Simulation summary

With r2SCAN, we obtain for CoSn4 intermetallic (P4/mmm, #123) a magnetic moment of 0.0 μB per atom.
With r2SCAN, we obtain for Hf2Fe2Al intermetallic (Immm, #71) a magnetic moment of 0.0 μB per atom.
Calculations on Ag4MgPd3O8 (C2/m) with r2SCAN yield a magnetic moment of 0.0 μB per atom.
Calculations on Ti4TaCo5 intermetallic (P4/mmm, #123) with r2SCAN yield a magnetic moment of 0.5 μB per atom.